triclinic In5Al2SiSb6 (P1, #1), intermediate defect pair | HSE06 (remark: doubtful: it includes the strain energy of another functional's geometry) | interaction energy of the pair (negative for attraction): 0.158 eV
Ag2BC11F10 (Cm), middle pair | r²SCAN+D3(BJ) (remark: doubtful: the reference from which the result counts may be unsound) | interaction energy of the pair (negative for attraction): -2.061 eV
Sc4Nb6Ge5As (Cm), close pair | PET-OMAD-S (machine-learned potential) | interaction energy of the pair (negative for attraction): -0.107 eV
monoclinic Cd2Al7GeAs8S2 (Pm, #6), dopants close together | LDA (remark: doubtful: it includes the strain energy of another functional's geometry) | interaction energy of the pair (negative for attraction): -0.158 eV
triclinic Be13AsTe12 (P1, #1), dopants close together | LDA (remark: doubtful: it includes the strain energy of another functional's geometry) | interaction energy of the pair (negative for attraction): 0.024 eV
triclinic Mg2Cd4Hg2AsTe7 (P1, #1), well-separated dopants | PET-MAD-S 1.6+D3(BJ) (machine-learned potential) | interaction energy of the pair (negative for attraction): 0.261 eV
triclinic Cs2Fe2TeI7 (P1, #1), intermediate defect pair | r²SCAN (remark: not the ground state; doubtful: it includes the strain energy of another functional's geometry) | interaction energy of the pair (negative for attraction): -0.621 eV
trigonal Cd9Al2Zn13O24 (P3, #143), well-separated dopants | LDA (remark: doubtful: it includes the strain energy of another functional's geometry) | interaction energy of the pair (negative for attraction): 1.072 eV
triclinic Pb4Cd2Sn2AsTe7 (P1, #1), dopants close together | HSE06 (remark: doubtful: it includes the strain energy of another functional's geometry) | interaction energy of the pair (negative for attraction): 0.096 eV
monoclinic Sn2Si6C2Ge5P (Cm, #8), intermediate defect pair | PET-OMat-S (machine-learned potential) | interaction energy of the pair (negative for attraction): 0.040 eV
triclinic Hg2B23P10As10Sb5 (P1, #1), dopants close together | SOGGA (remark: doubtful: it includes the strain energy of another functional's geometry) | interaction energy of the pair (negative for attraction): -1.718 eV
triclinic La3NiInSbS6 (P1, #1), well-separated dopants | SOGGA (remark: doubtful: it includes the strain energy of another functional's geometry) | interaction energy of the pair (negative for attraction): -2.645 eV